First-principles data

WS2, 6 layers, AbA/CaC/BcB/CaC/AbA/BcB stacking, stacking written from the bottom layer up, anion sites capitalized by r2SCAN+rVV10 (remark: not checked against measurements) => VBM at Γ relative to the vacuum level above -5.403 eV, projected weight of the highest-energy valence band state on layer 1 from the bottom 2 %, projected weight of the highest-energy valence band state on layer 2 from the bottom 7 %, projected weight of the highest-energy valence band state on layer 3 from the bottom 15 %, projected weight of the highest-energy valence band state on layer 4 from the bottom 30 %, projected weight of the highest-energy valence band state on layer 5 from the bottom 35 %
antiparallel bilayer of WGe2N4 in AbBcBbA CbBaBbC stacking, stacking written from the bottom layer up, anion sites capitalized by DFT-LDA (remark: not checked against measurements) => VB edge position relative to E_vac on the upper side -5.424 eV, CB edge position vs. top vacuum level -4.214 eV
single GaSe-type InS layer on a single ZrSe2 layer in parallel orientation and AbC AbbA registry, stacking listed bottom to top, anions in uppercase, layers strained to a common in-plane lattice constant by DFT-LDA (remark: not checked against measurements) => VB edge position relative to E_vac on the upper side -5.824 eV, CB edge position vs. top vacuum level -5.425 eV
SnSSe stacked AbC BaC on a SnS2 layer, its Se side down and S side up (Se-Sn-S), stacking listed bottom to top, anions in uppercase, layers strained to a common in-plane lattice constant by HSE06 on r2SCAN+rVV10 geometries (remark: not checked against measurements) => VBM at Γ relative to the vacuum level above -6.777 eV, projected weight of the highest-energy valence band state on layer 1 from the bottom 0.00 %, projected weight of the highest-energy valence band state on layer 2 from the bottom 100 %, EC(M) − E_vac,top -5.336 eV, layer-projected weight of the conduction band minimum (CBM) on layer 1 from the bottom 87 %, layer-projected weight of the conduction band minimum (CBM) on layer 2 from the bottom 13 %
a bilayer of boron phosphide on WSSe (S-W-Se from the bottom) in AbA Cb stacking, sites lettered from the bottom, anions in capitals, strained to a common lattice by rev-vdW-DF2 with spin-orbit coupling (remark: not checked against measurements) => valence band edge Ev(K) relative to the vacuum above the top surface -4.824 eV, projected weight of the highest-energy valence band state on layer 1 from the bottom 90 %, projected weight of the highest-energy valence band state on layer 2 from the bottom 10 %, conduction band minimum at K relative to the top vacuum level -4.443 eV, layer-projected weight of the conduction band minimum (CBM) on layer 1 from the bottom 2 %, layer-projected weight of the conduction band minimum (CBM) on layer 2 from the bottom 98 %
an α-In2Se3-type monolayer of GaInSSe2 (Se-Ga-S-In-Se from the bottom), relaxed from a polar start, fourfold metal below and sixfold above by DFT (PBEsol) (remark: not checked against measurements) => VB edge position relative to E_vac on the upper side -6.124 eV, CB edge position vs. top vacuum level -5.641 eV
AbC AbC-stacked PtSSe/PtSe2 heterobilayer with PtSSe on top, ordered S-Pt-Se from the bottom, stacking listed bottom to top, anions in uppercase, layers strained to a common in-plane lattice constant by optB86b-vdW (remark: not checked against measurements) => VB edge position relative to E_vac on the upper side -4.783 eV, CB edge position vs. top vacuum level -4.461 eV
a bilayer of α-In2Se3-type Ga2Te3 (fourfold side down) on α-In2Se3-type Ga2Te3 (fourfold side up) in AcBbA CbBaC stacking, sites lettered from the bottom, anions in capitals by optB86b-vdW (remark: not checked against measurements; rough, as the gap is nearly or fully closed; a layer's own planes slip at some shifts, so it may keep its form only by symmetry) => VB edge position relative to E_vac on the upper side -5.219 eV, CB edge position vs. top vacuum level -5.154 eV
a bilayer of GaSe-type Ga2SSe (Se-Ga-Ga-S from the bottom) on GaSe-type Ga2SSe (S-Ga-Ga-Se from the bottom) in AbbA BccB stacking, sites lettered from the bottom, anions in capitals by DFT-LDA (remark: not checked against measurements) => VB edge position relative to E_vac on the upper side -5.947 eV, CB edge position vs. top vacuum level -4.171 eV
antiparallel bilayer of H-WTe2 on PtS2 in AbC BaB stacking, stacking listed bottom to top, anions in uppercase, layers strained to a common in-plane lattice constant by r2SCAN+rVV10 (remark: not checked against measurements) => valence band edge Ev(K) relative to the vacuum above the top surface -4.873 eV, projected weight of the highest-energy valence band state on layer 1 from the bottom 2 %, projected weight of the highest-energy valence band state on layer 2 from the bottom 98 %, conduction band minimum at 0.70 of the way along Γ–K relative to the top vacuum level -4.418 eV, layer-projected weight of the conduction band minimum (CBM) on layer 1 from the bottom 97 %, layer-projected weight of the conduction band minimum (CBM) on layer 2 from the bottom 3 %
bilayer of GaSe-type GaInS2 (S-Ga-In-S from the bottom) on GaSe in AbbA BccB stacking, stacking listed bottom to top, anions in uppercase, layers strained to a common in-plane lattice constant by rev-vdW-DF2 (remark: not checked against measurements) => VB edge position relative to E_vac on the upper side -6.192 eV, CB edge position vs. top vacuum level -4.959 eV
bilayer of GaSe-type Ga2SSe (S-Ga-Ga-Se from the bottom) on GaS in AbbA CbbC stacking, stacking listed bottom to top, anions in uppercase, layers strained to a common in-plane lattice constant by rev-vdW-DF2 with spin-orbit coupling (remark: not checked against measurements) => valence band edge Ev relative to the upper vacuum level (at fractional position 0.14 along the line from Γ to K) -5.803 eV, projected weight of the highest-energy valence band state on layer 1 from the bottom 49 %, projected weight of the highest-energy valence band state on layer 2 from the bottom 51 %, conduction band minimum at Γ relative to the top vacuum level -4.005 eV, layer-projected weight of the conduction band minimum (CBM) on layer 1 from the bottom 69 %, layer-projected weight of the conduction band minimum (CBM) on layer 2 from the bottom 31 %
SnSSe stacked AbC BaC on a ZrS2 layer, its S side down and Se side up (S-Sn-Se), stacking listed bottom to top, anions in uppercase, layers strained to a common in-plane lattice constant by HSE06 on r2SCAN+rVV10 geometries (remark: not checked against measurements) => VBM at Γ relative to the vacuum level above -6.487 eV, projected weight of the highest-energy valence band state on layer 1 from the bottom 0.00 %, projected weight of the highest-energy valence band state on layer 2 from the bottom 100 %, EC(M) − E_vac,top -4.903 eV, layer-projected weight of the conduction band minimum (CBM) on layer 1 from the bottom 41 %, layer-projected weight of the conduction band minimum (CBM) on layer 2 from the bottom 59 %
a bilayer of α-In2Se3-type In2Te3 (fourfold side up) on α-In2Se3-type In2Te3 (fourfold side down) in AbBcA CaBbC stacking, sites lettered from the bottom, anions in capitals by HSE06 on r2SCAN+rVV10 geometries (remark: not checked against measurements; a layer's own planes slip at some shifts, so it may keep its form only by symmetry) => valence band maximum at 0.33 of the way from Γ to M relative to the upper vacuum level -4.885 eV, projected weight of the highest-energy valence band state on layer 1 from the bottom 50 %, projected weight of the highest-energy valence band state on layer 2 from the bottom 50 %, EC(M) − E_vac,top -3.811 eV, layer-projected weight of the conduction band minimum (CBM) on layer 1 from the bottom 50 %, layer-projected weight of the conduction band minimum (CBM) on layer 2 from the bottom 50 %
an α-In2Se3-type monolayer of In2SeTe2 (Se-In-Te-In-Te from the bottom), the polar form is the one with its fourfold metal below, in the reversed form with its fourfold metal above, on the polar form's lattice by r2SCAN meta-GGA (remark: not checked against measurements) => VB edge position relative to E_vac on the upper side -4.794 eV, CB edge position vs. top vacuum level -3.825 eV
bilayer of GaSe-type Ga2SSe (S-Ga-Ga-Se from the bottom) on ZrS2 in AbC AbbA stacking, stacking listed bottom to top, anions in uppercase, layers strained to a common in-plane lattice constant by rev-vdW-DF2 with spin-orbit coupling (remark: not checked against measurements) => valence band edge Ev relative to the upper vacuum level (at fractional position 0.14 along the line from Γ to K) -5.936 eV, projected weight of the highest-energy valence band state on layer 1 from the bottom 15 %, projected weight of the highest-energy valence band state on layer 2 from the bottom 85 %, EC(M) − E_vac,top -5.197 eV, layer-projected weight of the conduction band minimum (CBM) on layer 1 from the bottom 98 %, layer-projected weight of the conduction band minimum (CBM) on layer 2 from the bottom 2 %
an SnS-type monolayer of SiGeTe2 (Si and Te above, Ge and Te below), relaxed from a polar start by HSE06 on r2SCAN+rVV10 geometries (remark: not checked against measurements; another form is lower than the polar one) => valence-band maximum (VBM) referenced to the upper vacuum level, located 0.75 of the way along Γ→X -4.196 eV, conduction band minimum at 0.85 of the way along Γ–Y relative to the top vacuum level -3.300 eV
parallel heterobilayer of MgBr2 on ZrSe2 with AbC AbC stacking, stacking listed bottom to top, anions in uppercase, layers strained to a common in-plane lattice constant by HSE06 on r2SCAN+rVV10 geometries (remark: not checked against measurements) => VBM at Γ relative to the vacuum level above -6.130 eV, projected weight of the highest-energy valence band state on layer 1 from the bottom 100 %, projected weight of the highest-energy valence band state on layer 2 from the bottom 0.00 %, EC(M) − E_vac,top -4.895 eV, layer-projected weight of the conduction band minimum (CBM) on layer 1 from the bottom 100 %, layer-projected weight of the conduction band minimum (CBM) on layer 2 from the bottom 0.00 %
MoSe2 5-layer with stacking sequence AbA/BcB/CaC/BcB/AbA, stacking written from the bottom layer up, anion sites capitalized by DFT-LDA (remark: not checked against measurements) => VB edge position relative to E_vac on the upper side -5.081 eV, CB edge position vs. top vacuum level -4.271 eV
bilayer of GaSe-type Ga2SeTe (Te-Ga-Ga-Se from the bottom) on ZrSe2 in AbC AbbA stacking, stacking listed bottom to top, anions in uppercase, layers strained to a common in-plane lattice constant by optB86b-vdW (remark: not checked against measurements; rough, as the gap is nearly or fully closed) => VB edge position relative to E_vac on the upper side -5.246 eV, CB edge position vs. top vacuum level -5.248 eV
AbBcBbA BcCaCcB-stacked bilayer WSi2N4 with parallel layer orientation, with +4% biaxial strain applied, stacking notation starts at the bottom, capitals mark anions by rev-vdW-DF2 (remark: not checked against measurements) => VB edge position relative to E_vac on the upper side -4.857 eV, CB edge position vs. top vacuum level -3.878 eV
1L AlInSe3 (α-In2Se3 prototype, bottom→top Se-Al-Se-In-Se), polar form = fourfold metal below, reversed form = fourfold metal above, evaluated at the polar form's lattice by HSE06 on r2SCAN+rVV10 geometries (remark: not checked against measurements) => valence band maximum at 0.33 of the way from Γ to M relative to the upper vacuum level -5.732 eV, conduction band minimum at Γ relative to the top vacuum level -3.554 eV
van der Waals bilayer of monolayer GaSe-type InTe on polar monolayer α-In2Se3-type Ga2Se3, √3×√3 on 2×2 cells, rotated by 30°, the polar layer strained to fit, the polar layer's dipole away from GaSe-type InTe, which lies on its sixfold side by rev-vdW-DF2 (remark: not checked against measurements) => VB edge position relative to E_vac on the upper side -5.555 eV, CB edge position vs. top vacuum level -4.934 eV
bilayer of GaSe-type Ga2SSe (Se-Ga-Ga-S from the bottom) on GaSe in AbbA CaaC stacking, stacking listed bottom to top, anions in uppercase, layers strained to a common in-plane lattice constant by rev-vdW-DF2 (remark: not checked against measurements) => VB edge position relative to E_vac on the upper side -5.976 eV, CB edge position vs. top vacuum level -4.498 eV
SnSSe-on-GaSe heterobilayer in the AbbA CbA stacking, SnSSe planes S-Sn-Se bottom to top, stacking listed bottom to top, anions in uppercase, layers strained to a common in-plane lattice constant by rev-vdW-DF2 (remark: not checked against measurements) => VB edge position relative to E_vac on the upper side -5.731 eV, CB edge position vs. top vacuum level -5.327 eV
antiparallel (AP) GaSe-type AlS on PtS2, stacked AbC AccA from bottom to top, stacking listed bottom to top, anions in uppercase, layers strained to a common in-plane lattice constant by rev-vdW-DF2 with spin-orbit coupling (remark: not checked against measurements) => valence band edge Ev relative to the upper vacuum level (at fractional position 0.30 along the line from Γ to K) -5.969 eV, projected weight of the highest-energy valence band state on layer 1 from the bottom 71 %, projected weight of the highest-energy valence band state on layer 2 from the bottom 29 %, CB minimum w.r.t. the vacuum above the top surface (k at 0.46 of Γ→M) -4.531 eV, layer-projected weight of the conduction band minimum (CBM) on layer 1 from the bottom 97 %, layer-projected weight of the conduction band minimum (CBM) on layer 2 from the bottom 3 %
2L AlS with GaSe-type layers in antiparallel orientation and AbbA BaaB registry, stacking written from the bottom layer up, anion sites capitalized by rev-vdW-DF2 (remark: not checked against measurements) => VB edge position relative to E_vac on the upper side -6.213 eV, CB edge position vs. top vacuum level -4.420 eV
a 4-layer stack of GaS in AbbA CaaC AbbA BccB stacking, sites lettered from the bottom, anions in capitals by r2SCAN+rVV10 (remark: not checked against measurements) => valence band edge Ev relative to the upper vacuum level (at fractional position 0.03 along the line from Γ to K) -5.973 eV, projected weight of the highest-energy valence band state on layer 1 from the bottom 13 %, projected weight of the highest-energy valence band state on layer 2 from the bottom 36 %, projected weight of the highest-energy valence band state on layer 3 from the bottom 37 %, projected weight of the highest-energy valence band state on layer 4 from the bottom 14 %, EC(M) − E_vac,top -3.894 eV
heterostructure of monolayer PtS2 on polar monolayer CuGaP2Se6, √3×√3 supercell stacked on 1×1 with a 30° rotation, lattice mismatch taken up by the polar layer, whose dipole points away from the PtS2 on its side without Cu by rev-vdW-DF2 with spin-orbit coupling (remark: not checked against measurements; the polarity is only the starting one, as the polar layer doesn't keep both) => minus the ionisation energy measured to the vacuum above, at K in the supercell's folded Brillouin zone -5.478 eV, projected weight of the highest-energy valence band state on layer 1 from the bottom 98 %, projected weight of the highest-energy valence band state on layer 2 from the bottom 2 %, conduction band minimum relative to the vacuum above (at K in the supercell's folded zone) -4.882 eV, layer-projected weight of the conduction band minimum (CBM) on layer 1 from the bottom 88 %, layer-projected weight of the conduction band minimum (CBM) on layer 2 from the bottom 12 %
a bilayer of α-In2Se3-type Al2Se3 (fourfold side down) on α-In2Se3-type Al2Se3 (fourfold side up) in AcBbA BcCaB stacking, sites lettered from the bottom, anions in capitals by HSE06 on r2SCAN+rVV10 geometries (remark: not checked against measurements) => valence band maximum at 0.24 of the way from Γ to M relative to the upper vacuum level -7.104 eV, projected weight of the highest-energy valence band state on layer 1 from the bottom 99 %, projected weight of the highest-energy valence band state on layer 2 from the bottom 1 %, EC(M) − E_vac,top -4.832 eV, layer-projected weight of the conduction band minimum (CBM) on layer 1 from the bottom 33 %, layer-projected weight of the conduction band minimum (CBM) on layer 2 from the bottom 67 %
single-layer NbOI2-type NbOClBr with Cl up and Br down, relaxed from a polar initial structure by DFT (PBEsol) (remark: not checked against measurements) => VB edge position relative to E_vac on the upper side -6.015 eV, CB edge position vs. top vacuum level -5.226 eV
a bilayer of GaSe-type GaInS2 (S-Ga-In-S from the bottom) on ZrS2 in AbC BccB stacking, sites lettered from the bottom, anions in capitals, strained to a common lattice by r2SCAN+rVV10 (remark: not checked against measurements) => valence band edge Ev relative to the upper vacuum level (at fractional position 0.21 along the line from Γ to K) -6.777 eV, projected weight of the highest-energy valence band state on layer 1 from the bottom 12 %, projected weight of the highest-energy valence band state on layer 2 from the bottom 88 %, EC(M) − E_vac,top -5.666 eV, layer-projected weight of the conduction band minimum (CBM) on layer 1 from the bottom 99 %, layer-projected weight of the conduction band minimum (CBM) on layer 2 from the bottom 1 %